Computed values

Calculations on the etch step (*O)2SiF2 + H2(g) → (*O)SiHF2 + *OH (H2 breaking the Si-O back bond; once the site has reacted with 1 HF) on SiO2(101) surface in the α-cristobalite phase with a silanol number of 4.9 OH/nm² (single silanols) (1.63 nm² cell) with r2SCAN+rVV10 yield an E_HOMO − E_vac of the slab before reaction of -8.20 eV, an E_LUMO (slab, before reaction, vs. vacuum) of -1.59 eV and a difference in outward supercell dipole between the transition state and the starting surface (TS minus surface) of -0.25 e Å.
With r2SCAN+rVV10, we obtain for the etch step (*Si)2SiF2 + H2O(g) → (*Si)SiF2(OH) + *SiH (H2O breaking the Si-Si back bond; once the site has reacted with 1 F2) on Si(111), with one F on each top Si atom (1.15 nm² cell) (remark: an adsorbed atom starts beneath the surface; its k-points omit Γ, so the gap may be too wide) an E_HOMO − E_vac of the slab before reaction of -6.98 eV and an E_LUMO (slab, before reaction, vs. vacuum) of -5.51 eV.